DFT results

[rVV10] HHgOF [P212121], Zn at the Hg position, 1 in 8: calculated maximum gap around the Fermi energy = 1.021 eV, calculated occupied-unoccupied gap = 1.021 eV
[LDA] (100) CuIr2Mg3 surface [Cmmm], 8.6 Å film (remark: doubtful: it includes the strain energy of another functional's geometry): γ_surf = 1.83 J m⁻²
[HSE06] RhCo [I41/amd]: calculated electronic band gap = 0.00 eV
[EAM (force field)] Au6Cu7 [R-3m]: volume = 13.8 Å³ per atom